Simulation summary

Calculations on a C atom (in C2H5; bonded to 2 H and C, and to Ge of the surface) of reacted GaEt3 (split into C4H10ClGa (with Cl from the slab, on Cl) and C2H5 (on Ge)) on Si<sub>0.5</sub>Ge<sub>0.5</sub>(100)-(2×1):Cl with one Cl per dimer atom (coverage 0.82 per nm²) with HSE06 ΔSCF on r2SCAN+rVV10 geometries (remark: its lab check passed, but had no case like this; one random arrangement of the alloy; other products may be lower) yield a BE(C 1s) relative to E<sub>vac</sub> of the surface prior to adsorption (single-line experimental calibration) of 289.52 eV. With HSE06 ΔSCF on r2SCAN+rVV10 geometries, we obtain for a C atom (in C4F5; bonded to 2 F and C, and to Ga of the surface) of reacted hexafluorobutadiene (split into F (on Ga) and C4F5 (on Ga and O)) on bare (010) β-Ga<sub>2</sub>O<sub>3</sub> (coverage 0.73 per nm²) (remark: its lab check passed, but had no case like this; the surface is metastable, as it has a lower form; other products may be lower) a BE(C 1s) relative to E<sub>vac</sub> of the surface prior to adsorption (single-line experimental calibration) of 294.00 eV. With r2SCAN ΔSCF on r2SCAN+rVV10 geometries, we obtain for a C atom (in a molecule with no bond to the surface; bonded to 3 H and C; one of 2 alike) of intact adsorbed SiMe3(NEt2) on hydroxylated α-Al<sub>2</sub>O<sub>3</sub>(0001) surface with 15.3 bridging OH groups per nm² (coverage 0.73 per nm²) (remark: its lab check passed, but had no case like this) a BE(C 1s) relative to E<sub>vac</sub> of the surface prior to adsorption (single-line experimental calibration) of 289.61 eV. With r2SCAN ΔSCF on r2SCAN+rVV10 geometries, we obtain for a C atom (in CH3; bonded to 3 H, and to Si of the surface; one of 2 alike) of reacted AlMe2(OiPr) (split into Al (on N), 2 × CH3 (on Si) and C3H7O (on Si)) on bare β-Si3N4(0001) (coverage 0.67 per nm²) (remark: its lab check passed, but had no case like this; the surface is metastable, as it has a lower form; other products may be lower) a BE(C 1s) relative to E<sub>vac</sub> of the surface prior to adsorption (single-line experimental calibration) of 289.50 eV. With RPBE ΔSCF on r2SCAN+rVV10 geometries, we obtain for a C atom (in C12H9Co2O6; bonded to O and Co, and to Pt of the surface; one of 4 alike) of reacted dicobalt hexacarbonyl tert-butylacetylene (split into C12H9Co2O6 (on Pt) and H (on Pt)) on adsorbate-free Pt(111) (coverage 0.94 per nm²) (remark: its lab check passed, but had no case like this; other products may be lower) a BE(C 1s) relative to the Fermi edge with single-line experimental calibration of 285.57 eV. Calculations on a C atom (bonded to H and 2 C; one of 5 alike) of intact adsorbed aniline on fluorinated ZnO(10-10) (wurtzite) with F at 11.9 per nm² (coverage 0.75 per nm²) with PBEsol ΔSCF on r2SCAN+rVV10 geometries (remark: its lab check passed, but had no case like this; the surface is metastable, as it has a lower form; a bond of the surface opens) yield a BE(C 1s) relative to E<sub>vac</sub> of the surface prior to adsorption (single-line experimental calibration) of 290.74 eV. With r2SCAN ΔSCF on r2SCAN+rVV10 geometries, we obtain for a surface C atom (bonded to 3 C, and to Mo of the adsorbate; level with the adsorbate-free surface's top heavy atom; one of 2 alike) beside intact adsorbed MoO2Cl2 on unpassivated diamond (100) 2×1 with symmetric dimers (coverage 0.99 per nm²) (remark: its lab check passed, but had no case like this; partly dissociated, with a bond stretched by over 18%) a BE(C 1s) relative to E<sub>vac</sub> of the surface prior to adsorption (single-line experimental calibration) of 289.71 eV, a C 1s chemical shift referenced to the substrate's own C 1s line of -1.24 eV, a C 1s CLS in the initial-state approximation, relative to the substrate peak of -0.87 eV and a C 1s final-state shift vs. the substrate line of -0.37 eV. With PBEsol ΔSCF on r2SCAN+rVV10 geometries, we obtain for a C atom (bonded to O and W; one of 3 alike) of intact adsorbed W(CO)6 on adsorbate-free W(110) (coverage 0.88 per nm²) (remark: its lab check passed, but had no case like this; partly dissociated, with a bond stretched by over 18%; at best metastable, as a reacted form is lower) a BE(C 1s) relative to the Fermi edge with single-line experimental calibration of 286.05 eV.